Simulation summary

At the PET-MAD-S 1.6 (machine-learned potential) level, SnZnCaSe4 in Aem2, #39 shows an elastic Debye temperature of 202.9 K.
At the PET-OMat-S+D3(BJ) (machine-learned potential) level, Hg4SeTe3 in Cm, #8 shows an elastic Debye temperature of 124.2 K.
At the PET-OMAD-S (machine-learned potential) level, TaZr3C4 in Pm-3m, #221 shows an elastic Debye temperature of 617.8 K.
At the MACE-MPA-0 (machine-learned potential) level, TiGe2O6 in C2, #5 shows an elastic Debye temperature of 318.4 K.
At the MACE-MPA-0 (machine-learned potential) level, ZrHf3O8 in C222 shows an elastic Debye temperature of 334.8 K.
At the revPBE+U level, TiZrSn2O6 in R3m, #160 shows an elastic Debye temperature of 305.7 K.
According to MACE-MPA-0 (machine-learned potential), Al5NbC6 in C2/m has an elastic Debye temperature of 601.0 K.
According to EAM (force field), Cu8Ag4Ni3Co in P3m1, #156 has an elastic Debye temperature of 257.6 K.